| Crystal | Symmetry | Theory | Remark | Alloy formation enthalpy from the P3m1 parent compounds GaSbSe2Te and GaBiSe2Te [meV per atom] |
|---|---|---|---|---|
| Ga3BiSb2Se6Te3 | P31m | PET-OMAD-S (machine-learned potential) | doubtful: it includes the strain energy of another functional's geometry | -0.607 |
| trigonal Ga3Bi2SbSe6Te3 | P31m | r2SCAN+D3(BJ) | doubtful: the cell and its end members may not have kept one structure | -1.006 |